Simulation summary

We ran DFT (PBEsol) on the (110) surface of TaMoNiAl [F-43m] (4.3 Å film) and found that its workfunction is 4.47 eV.

We ran HISS on the (101) face of YIn6 intermetallic [P4/nbm] (7.7 Å film) and found that its workfunction is 4.30 eV.

When the (010) face of BaIr2Sn2 intermetallic [Fddd] (5.8 Å film) is calculated with HSE06 hybrid DFT, the workfunction is 3.78 eV.

We ran DFT (PBEsol) on the (010) face of CrPt5 intermetallic [Cmmm] (17.5 Å film) and found that its workfunction is 5.46 eV.

We ran r2SCAN meta-GGA on the (001) IrSbAs surface [P21/c] (8.8 Å film) and found that its workfunction is 4.78 eV.

We ran r2SCAN+D3(BJ)-ATM on the (100) face of YIrPtSi2 (yttrium iridium platinum silicide) [P4/nmm] (4.1 Å film) and found that its workfunction is 4.42 eV.

We ran PBEsol+D3(BJ) on the (0001) surface of Ca2Mg4Zn [R-3m] (7.4 Å film) (remark: doubtful) and found that its workfunction is 3.64 eV.

When the (11-20) face of AuIn2Sn2Sb (gold indium tin antimonide) [R-3m] (10.8 Å film) is calculated with r2SCAN meta-GGA, the workfunction is 4.21 eV.

When the (11-20) hexagonal ditantalum nitride surface [P-31m] (7.9 Å film) is calculated with r2SCAN meta-GGA, the workfunction is 3.92 eV.

We ran HISS+SOC on the (101) surface of Ca5Ag [P4/mmm] (11.0 Å film) and found that its workfunction is 2.81 eV.

We ran r2SCAN meta-GGA on the (110) In5AlAs3Sb3 surface [Amm2] (8.2 Å film) and found that its workfunction is 4.20 eV.

When the (100) face of CaRhSi (calcium rhodium silicide) [P4/nmm] (8.2 Å film) is calculated with rev-vdW-DF2, the workfunction is 3.50 eV.

When a (100)-cut slab of YNiSiN (about 7 Å thick (on the ordered crystal's own axes), with Cu for the outermost Ni) is calculated with DFT-LDA (remark: doubtful), the workfunction is 3.58 eV.

When the (100) WSi2C3 surface [Imm2] (4.6 Å film) is calculated with DFT (PBEsol), the workfunction is 4.77 eV.

When the (110) surface of Zr5Ti4Ir4 [I4/m] (14.9 Å film) is calculated with r2SCAN meta-GGA, the workfunction is 3.44 eV.

We ran OFR2 on the (0001) face of Au2Ga2Sn intermetallic [P63/mmc] (12.8 Å film) and found that its workfunction is 4.13 eV.

When the (100) face of SrLa7 intermetallic [Immm] (9.2 Å film) is calculated with HISS, the workfunction is 2.81 eV.

We ran MS-PBEl on a sheet of MoReSe4 [Pmmn] (2 layers) and found that its workfunction is 4.11 eV.

When a 2D form of SnSb3Te6 [Cm] (1 layer) is calculated with r2SCAN+SOC, the workfunction is 4.84 eV.

We ran vdW-DF2 on the (100) face of SrTaIr intermetallic [P4/nmm] (9.0 Å film) and found that its workfunction is 2.73 eV.

When the (110) face of Pd2Au6Al intermetallic [C2/m] (11.6 Å film) is calculated with DFT (PBEsol), the workfunction is 4.93 eV.

When the (11-20) face of ZrNbRuC (zirconium niobium ruthenium carbide) [P-6m2] (4.7 Å film) is calculated with HSE12s, the workfunction is 3.40 eV.

When the (100) face of TiAl8 intermetallic [I4/mmm] (8.6 Å film) is calculated with MVS, the workfunction is 4.28 eV.

We ran r2SCAN+rVV10 on the (001) surface of RuIr [Pmma] (9.4 Å film) and found that its workfunction is 5.43 eV.

We ran DFT (PBEsol) on a (100)-cut slab of Mg3Si2 (magnesium silicide) (about 8 Å thick) and found that its workfunction is 3.86 eV.

We ran HSE06 hybrid DFT on the (001) surface of Mg4PdBi [C2/c] (10.5 Å film) and found that its workfunction is 3.65 eV.

When a (110)-cut slab of Ba2AuP (barium gold phosphide) (about 8 Å thick (on the ordered crystal's own axes), with Bi for the outermost P) is calculated with DFT-LDA (remark: doubtful), the workfunction is 3.47 eV.

When the (110) surface of RuNi4 [I4/m] (11.9 Å film) is calculated with r2SCAN+rVV10, the workfunction is 4.73 eV.

We ran r2SCAN meta-GGA on the (101) surface of Y2Au2Sn [P42/mnm] (10.7 Å film) and found that its workfunction is 3.61 eV.

When the (101) face of MgY8S4 (magnesium yttrium sulfide) [I4/m] (7.3 Å film) is calculated with DFT (PBEsol), the workfunction is 3.11 eV.

We ran HISS on the (0001) face of Nb3W intermetallic [R-3m] (3.7 Å film) and found that its workfunction is 3.68 eV.

We ran DFT (PBEsol) on the (10-10) face of Ca3Au2AgIn3 intermetallic [P-62m] (13.7 Å film) and found that its workfunction is 3.21 eV.